{"compound": "cubic hafnium pyrovanadate", "space_group": "Pa-3, no. 205", "system": "biaxially strained by +0.8% in the (111) plane", "method": "HSE06", "theoretical band gap [eV]": 4.0}
{"compound": "monoclinic PdPt2NiSi4", "space_group": "Pm, no. 6", "system": "+3% shear, axes [001] and [100]", "method": "r²SCAN", "theoretical band gap [eV]": 0.0}
{"compound": "copper aluminum telluride (CuAlTe2)", "system": "sheet, uniaxial strain of +3% in the sheet plane, transverse to the shortest primitive vector", "method": "HSEsol", "theoretical band gap [eV]": 1.7}
{"compound": "monoclinic CoNiO2", "space_group": "P2/m, no. 10", "system": "biaxially strained by +2.4% in the (100) plane", "method": "AM05", "theoretical band gap [eV]": 0.0}
{"compound": "rhombohedral zirconium orthosilicate (ZrSiO4)", "space_group": "R-3m, no. 166", "method": "PBEsol", "theoretical band gap [eV]": 1.5, "lab value": "ZrSiO4 (body-centred tetragonal, I41/amd): band gap = 6.5 eV (approximate experimental value)"}
{"compound": "rhombohedral Si3C", "space_group": "R3m, no. 160", "method": "PBEsol", "theoretical band gap [eV]": 0.0}
{"compound": "orthorhombic barium titanium oxide (BaTiO3)", "space_group": "Amm2, no. 38", "system": "uniaxial strain ∥ [100]: +4.5%", "method": "HSE06", "theoretical band gap [eV]": 3.5, "lab value": "unstrained BaTiO3 (tetragonal, P4mm): band gap = 3.3 eV"}
{"compound": "trigonal W2SSe2Te", "space_group": "P3m1, no. 156", "system": "ordered, space group P3m1, 0% unlike pairs", "method": "HSE06", "theoretical band gap [eV]": 1.1}
{"compound": "Hf2ZrS6", "system": "sheet, +2% biaxial strain in its plane", "method": "HSE06@PBE", "theoretical band gap [eV]": 2.4}
{"compound": "monoclinic SnCSi2O8", "space_group": "C2, no. 5", "system": "biaxially strained by -1.5% in the (001) plane", "method": "PBEsol", "theoretical band gap [eV]": 2.7}
{"compound": "BiSb5Se9", "system": "sheet, uniaxial strain of +1.6% in the sheet plane, transverse to the shortest primitive vector", "method": "HSE06@PBE", "remark": "doubtful: the k-points may have missed a band edge, or a crossing of bands", "theoretical band gap [eV]": 1.0}
{"compound": "MgS", "space_group": "P63mc", "system": "-1.5% uniaxial strain along [1-100]", "method": "HSE06@PBE", "theoretical band gap [eV]": 4.4}
{"compound": "tetragonal Rb5Cl4I", "space_group": "P4/mmm, no. 123", "system": "external pressure of 1.5 GPa", "method": "RPBE+D3", "theoretical band gap [eV]": 4.5}
{"compound": "hexagonal LiAl7", "space_group": "P-6m2, no. 187", "method": "LDA", "theoretical band gap [eV]": 0.0}
{"compound": "W2MoSi6", "space_group": "C222", "system": "+1% biaxial strain in the (001) plane", "method": "RPBE", "theoretical band gap [eV]": 0.0}
{"compound": "monoclinic HgZn3S2Se2", "space_group": "Cm, no. 8", "method": "HSE06@PBE", "theoretical band gap [eV]": 1.4}
{"compound": "monoclinic CoPt2Ni", "space_group": "Cm, no. 8", "system": "uniaxial strain ∥ [100]: -1.5%", "method": "PBEsol", "theoretical band gap [eV]": 0.0}
{"compound": "tetragonal SnZnO2", "space_group": "P4mm, no. 99", "method": "PBE+D3", "theoretical band gap [eV]": 0.7}
{"compound": "titania(B)", "space_group": "C2/m, no. 12", "method": "GFN1-xTB (tight binding)", "theoretical band gap [eV]": 2.1, "lab value": "band gap = 3.0 eV (TiO2 (B), n-type)"}
{"compound": "rhombohedral sodium niobium oxide (NaNbO3)", "space_group": "R3m, no. 160", "method": "r²SCAN", "theoretical band gap [eV]": 2.9, "lab value": "NaNbO3 (Pbcm): band gap = 3.4 eV (approximate typical value)"}
{"compound": "ScGaO3", "space_group": "C2/m", "method": "GLLB-SC", "theoretical band gap [eV]": 6.3}
{"compound": "monoclinic Cd3In2GeO8", "space_group": "Cm, no. 8", "system": "uniaxial strain ∥ [100]: -3%", "method": "PBE0@PBE", "theoretical band gap [eV]": 2.5}
{"compound": "monoclinic Al5N2Sb2As", "space_group": "C2, no. 5", "system": "lattice fixed to that of Ga5N2Sb2As", "method": "WC", "theoretical band gap [eV]": 0.2}
{"compound": "tetragonal ScVZn2", "space_group": "P4/mmm, no. 123", "system": "magnetic ordering: ferromagnetic", "method": "PBEsol", "theoretical band gap [eV]": 0.0}
{"compound": "AgInI2", "system": "sheet", "method": "LAK", "theoretical band gap [eV]": 2.5}
{"compound": "Sb2S3", "system": "sheet", "method": "HSE06@PBE", "theoretical band gap [eV]": 1.2}
{"compound": "hexagonal yttrium(III) oxide", "space_group": "P-3m1, no. 164", "system": "biaxially strained by +2% in the (10-10) plane", "method": "GW (G0W0 from PBE)", "theoretical band gap [eV]": 5.8, "lab value": "unstrained Y2O3 (Ia-3): band gap = 5.6 eV (approximate)"}
{"compound": "Ga3Al2P4As", "space_group": "R3m", "method": "LDA", "theoretical band gap [eV]": 1.2}
{"compound": "NaLiMg2F6", "space_group": "Amm2", "system": "-1% biaxial strain in the (100) plane", "method": "HSE06@PBE", "theoretical band gap [eV]": 9.6}
{"compound": "WMoO6", "space_group": "P4/mmm", "system": "at 10 GPa", "method": "r²SCAN", "theoretical band gap [eV]": 0.2}
{"compound": "orthorhombic Ga2BP3", "space_group": "Imm2, no. 44", "system": "external pressure of 10 GPa", "method": "PBE0@PBE", "theoretical band gap [eV]": 2.0}
{"compound": "trigonal SnSbBr", "space_group": "P3m1, no. 156", "system": "lattice fixed to that of SnAsBr", "method": "LDA", "theoretical band gap [eV]": 0.0}